Calculated properties

With r2SCAN+rVV10, we obtain for P42/nmc tetragonal HfO<sub>2</sub> containing 6.25% yttrium and 6.25% tantalum on the metal sites (fully relaxed, single Hf<sub>28</sub>Y<sub>2</sub>Ta<sub>2</sub>O<sub>64</sub> SQS) (remark: not checked against measurements; the tetragonal cell is distorted, and is tetragonal only on average) a bulk modulus (Voigt–Reuss–Hill average) of 198 GPa and a Hill average of the shear modulus, μ<sub>H</sub> of 62 GPa.